DFT results

Fe₃P₄O₁₄ (space group P1) / r2SCAN+U / mh* along [101̄]: 14 m_e
Sn₂CaO₅ (space group Cmcm) / DFT-r2SCAN / hole effective mass along c: 1.6 m_e / m*h,a: 12 m_e
GaTl₂KI₄ (space group P2/m) / r2SCAN+rVV10 / effective mass of holes at 17° to the ab-plane normal: 0.36 m_e / hole effective mass at 17° from the a axis: 0.38 m_e / effective mass of holes in the b direction: 0.42 m_e
Cs2KYCl6 (space group P21/c) / r2SCAN+rVV10 / effective mass of holes at 4° to the ab-plane normal: 9.0 m_e / effective mass of holes in the b direction: 14 m_e / hole effective mass at 4° from the a axis: 15 m_e
Li₃MgCO₇P (space group P2₁) / DFT-r2SCAN / effective mass of holes at 6° to the ab-plane normal: 6.4 m_e / effective mass of holes in the b direction: 7.0 m_e / hole effective mass at 6° from the a axis: 12 m_e
Th₂TlRb₃S₆ (space group C2/m) / r2SCAN+rVV10 / mh at 7° to [001]: 0.89 m_e / effective mass of holes in the b direction: 1.2 m_e / effective hole mass along a direction tilted 7° from the normal to the b–c plane: 8.2 m_e
Zr₂SeS₃ (space group C2/m) / r2SCAN+rVV10 / effective mass of holes in the b direction: 0.48 m_e / hole effective mass at 16° from the a axis: 0.75 m_e / effective mass of holes at 16° to the ab-plane normal: 0.89 m_e
Rb4Mn3F10 (space group I4/mmm) / r2SCAN+U / ab-plane hole mass: 29 m_e